crystal  space group  system  functional  remark  surface energy [J/m²]
MnP-type tungsten phosphide (010) surface  Pnma, no. 62  slab thickness = 8.1 Å  PET-OMat-S (machine-learned potential)  -  1.9
Ge2 La3 Pt4 (010) surface  C2/m, no. 12  slab thickness = 8.6 Å  vdW-DF2  doubtful: it includes the strain energy of another functional's geometry  0.9
Co1 Ni4 (110) surface  I4/m, no. 87  slab thickness = 3.9 Å  HSE06 hybrid DFT  doubtful: it includes the strain energy of another functional's geometry  1.9
Pt1 V7 (100) surface  I4/mmm, no. 139  slab thickness = 8.4 Å  DFT (PBEsol)  -  2.9